Compound	Symmetry	Theory	Result
LiCuO	I4/mmm	DFT (r2SCAN)	density 4.25 g/cm^3; signed distance to the hull of all other phases (positive above) -8 meV per atom; cohesion energy 4.06 eV/atom
YZnPO	R-3m	r2SCAN+rVV10	density 5.14 g/cm^3; signed distance to the hull of all other phases (positive above) -48 meV per atom; cohesion energy 5.22 eV/atom
Sr2Zn2GaSi	Fmmm	r2SCAN+rVV10	density 4.59 g/cm^3; signed distance to the hull of all other phases (positive above) 52 meV per atom; cohesion energy 2.94 eV/atom; electronic density of states at the Fermi level N(E_F) 0.61 per eV per atom
La3IrSn	Pnma	DFT (r2SCAN)	density 7.27 g/cm^3; signed distance to the hull of all other phases (positive above) 70 meV per atom; cohesion energy 5.22 eV/atom; electronic density of states at the Fermi level N(E_F) 0.97 per eV per atom